Calculated properties

CuAlCrO4 in C2/c was studied in r2SCAN+U, where its magnetic moment per atom equals 0.3 μ_B/atom.
RhZn3As3 in Cmc21 (spin polarization neglected) was studied in r2SCAN+rVV10, where its ρ_calc equals 6.72 g cm⁻³, its cohesive energy equals 2.92 eV/atom and its DOS at EF equals 0.234 per eV per atom.
W3Fe7Si2 in P3m1 was studied in r²SCAN, where its V/N equals 12 A^3/atom.
Within r2SCAN+rVV10, CuSn2Bi3 in P3 is found to have a V/N of 31 A^3/atom.
FeF3 in Cmcm was studied in r2SCAN+U, where its calculated direct band gap equals 3.69 eV.
Within r²SCAN, Sn3Ge2 in P-3 is found to have a magnetic moment per atom of 0.0 μ_B/atom.
AuGeNbO5 in R-3m was studied in r²SCAN, where its calculated direct band gap equals 1.37 eV.
Within r²SCAN, a Zr2Mn3Ge(10-12) slab in P63/mmc is found to have a surface energy of 2.0 J/m².
ZrSe4 in P-3m1 was studied in r2SCAN+rVV10, where its V/N equals 28 A^3/atom.
LiZrPtAl in F-43m was studied in r²SCAN, where its ρ_calc equals 8.38 g cm⁻³, its E_hull (compound itself excluded from the hull) equals -109 meV/atom and its cohesive energy equals 5.09 eV/atom.
Within r²SCAN, HfWRu in P4mm is found to have a formation energy of -0.5 eV/atom.
Within r²SCAN, AlTiTaO6 in Pnc2 is found to have a magnetic moment per atom of 0.0 μ_B/atom.
Te2Se2O3 in P1 was studied in r2SCAN+rVV10, where its V/N equals 21 A^3/atom.
ZrNiCu2 in Cmcm was studied in r²SCAN, where its calculated electronic band gap equals 0.0 eV.
FeRhO3 in P63/mmc was studied in r2SCAN+U, where its energy gain of the lowest magnetic state found (collinear or noncollinear) over the trial's own order equals 17.9 meV per magnetic atom, its energy lowering due to spin noncollinearity with the structure frozen equals 22.4 meV per magnetic atom, its relative spin angle θ for the closest neighbors that are not collinear equals 120 degrees, its energy lowering from the most stable collinear to a non-collinear spin structure equals 17.9 meV per magnetic atom, its energy gain of noncoplanar order over the lowest coplanar or collinear state equals 0.0 meV per magnetic atom and its ΔE = E(FM) − E(lowest order, noncollinear included) equals 282 meV per magnetic atom.
Within r²SCAN, PbGeF6 in R-3 is found to have a formation energy of -2.7 eV/atom.